Simulation summary

compound; case; method; remark; lowest principal static permittivity; middle principal static permittivity; highest principal static permittivity
rutile TiO2 with 1 Ti replaced by Sc and 1 by Ta in a supercell of 16 formula units; lowest arrangement found, stress-free, space group Fmm2, the ideal rutile cell's axes a ≤ b, single domain at 0 K and fixed strain; LDA; "the same calculation in r2SCAN+rVV10 missed its lab check; functionals disagree over twofold along one direction; functionals disagree on how polar it is; undoped rutile TiO2 comes out much too soft"; 333; 378; 940
rutile TiO2 with 1 Er for Ti and 1 interstitial H in 8 formula units; lowest arrangement found, stress-free, space group P1, the ideal rutile cell's axes a ≤ b, single domain at 0 K and fixed strain; LDA; "the same calculation in r2SCAN+rVV10 missed its lab check; undoped rutile TiO2 comes out much too soft"; 35.5; 76.0; 97.8
(110)-oriented SrTiO3/BaTiO3 perovskite superlattice; 3 and 1 cation planes in turn, stress-free, space group Pm, pseudocubic axes a ≤ b, single domain at 0 K and fixed strain; r2SCAN+rVV10 with PBEsol's Born charges and ε∞; "this method missed its lab check; functionals disagree over twofold along one direction; functionals disagree on how polar it is; the cell is polar, so this may be a frozen ferroelectric's response; omits the quantum motion that keeps real SrTiO3 non-polar"; 101; 183; 445
anatase TiO2 co-doped with 1 Zn and 2 Sb on Ti sites per 8 formula units; lowest in energy of the arrangements tried, relaxed to σij = 0, P2 space group, ideal anatase frame with a ≤ b, one domain, fixed-strain response at 0 K; LDA; the same calculation in r2SCAN+rVV10 missed its lab check; 18.8; 25.1; 30.2
Zr-doped SrTiO3 perovskite (1 Zr replacing Ti per 4 f.u.); P1 phase, (001) film epitaxially constrained to the SrMoO3 lattice, pseudocubic axes a ≤ b, single domain at constant strain and 0 K; GGA-PBEsol; "the same calculation in r2SCAN+rVV10 missed its lab check; for one orientation of the dopants; the cell is polar, so this may be a frozen ferroelectric's response; omits the quantum motion that keeps real SrTiO3 non-polar"; 50.4; 71.5; 87.5
perovskite (SrHfO3)_8 cell with 1 O missing and Ca occupying 1 of the Hf positions; stress-free P1 cell, most stable ordering found, pseudocubic frame with a ≤ b ≤ c, single-domain state at 0 K, strain held fixed; LDA; "the same calculation in r2SCAN+rVV10 missed its lab check; the cell is polar, so this may be a frozen ferroelectric's response"; 24.3; 28.1; 38.0
anatase TiO2 co-doped with 2 In on Ti and 2 Cl on O sites per 8 formula units; Cm symmetry, lowest in energy of the configurations tested, zero-stress cell, axes as in ideal anatase (a ≤ b), single domain at constant strain and 0 K; GGA-PBEsol; "the same calculation in r2SCAN+rVV10 missed its lab check; the anatase cell is probably only metastable"; 12.1; 18.1; 19.6
rutile TiO2 with 1 Mg_Ti and 1 V_O per 8-f.u. cell; RuO2-clamped (110) epitaxial film, most stable arrangement identified, space group P1, ideal rutile axis convention with a ≤ b, fixed-strain monodomain values at 0 K; GGA-PBEsol; "the same calculation in r2SCAN+rVV10 missed its lab check; for one orientation of the dopants; the cell is polar, so this may be a frozen ferroelectric's response; undoped rutile TiO2 comes out much too soft"; 53.3; 94.5; 238
rutile TiO2 with 4 Hf for Ti in 8 formula units; one quasi-random cell, stress-free, space group Cm, the ideal rutile cell's axes a ≤ b, single domain at 0 K and fixed strain; GGA-PBEsol; "the same calculation in r2SCAN+rVV10 missed its lab check; the cell is polar, so this may be a frozen ferroelectric's response; undoped rutile TiO2 comes out much too soft"; 36.5; 79.7; 122
Be-substituted rocksalt MgO (2 Be_Mg per 16-f.u. cell); one quasi-random cell, (001) film at 0% biaxial strain, space group Cm, pseudocubic axes a ≤ b, single domain at 0 K and fixed strain; LDA; "the same calculation in r2SCAN+rVV10 missed its lab check; r2SCAN+rVV10 misses the rise in permittivity seen in real (Be,Mg)O films"; 9.20; 9.99; 10.4
periodic stack of TiO2 and SiO2 (110) layers sharing one rutile lattice; 2 and 2 cation planes in turn, stress-free, space group Pma2, the ideal rutile cell's axes a ≤ b, single domain at 0 K and fixed strain; LDA; "the same calculation in r2SCAN+rVV10 missed its lab check; functionals disagree on whether it's polar; the cell is polar, so this may be a frozen ferroelectric's response; its symmetry isn't settled; undoped rutile TiO2 comes out much too soft"; 23.1; 36.5; 1100
anatase TiO2 co-doped with 2 Ta on Ti and 2 N on O sites per 8 formula units; lowest in energy of the arrangements tried, relaxed to σij = 0, P2221 space group, ideal anatase frame with a ≤ b, one domain, fixed-strain response at 0 K; r2SCAN+rVV10 with PBEsol's Born charges and ε∞; this method missed its lab check; 26.8; 57.1; 61.7
perovskite SrHfO3 with 1 Hf replaced by Ta and 1 O by N in a supercell of 8 formula units; stress-free P1 cell, most stable ordering found, pseudocubic frame with a ≤ b ≤ c, single-domain state at 0 K, strain held fixed; GGA-PBEsol; "the same calculation in r2SCAN+rVV10 missed its lab check; the cell is polar, so this may be a frozen ferroelectric's response"; 29.9; 33.7; 37.2
Ba-doped SrTiO3 perovskite (1 Ba replacing Sr per 4 f.u.); (001) film at +3% biaxial strain, space group Pm, pseudocubic axes a ≤ b, single domain at 0 K and fixed strain; LDA; "the same calculation in r2SCAN+rVV10 missed its lab check; for one orientation of the dopants; the cell is polar, so this may be a frozen ferroelectric's response; omits the quantum motion that keeps real SrTiO3 non-polar"; 31.2; 61.1; 63.0
Be-substituted rocksalt MgO (4 Be_Mg per 16-f.u. cell); one quasi-random cell, (111) film clamped to the lattice of VN, space group P1, pseudocubic axes a ≤ b ≤ c, single domain at 0 K and fixed strain; r2SCAN+rVV10 with PBEsol's Born charges and ε∞; "this method missed its lab check; for one orientation of the dopants; r2SCAN+rVV10 misses the rise in permittivity seen in real (Be,Mg)O films"; 8.46; 9.98; 10.2
perovskite-type SrTiO3; (111) film clamped to the lattice of LaNiO3, space group C2/m, pseudocubic axes a ≤ b ≤ c, single domain at 0 K and fixed strain; LDA; "the same calculation in r2SCAN+rVV10 missed its lab check; functionals disagree over twofold along one direction; omits the quantum motion that keeps real SrTiO3 non-polar"; 136; 166; 204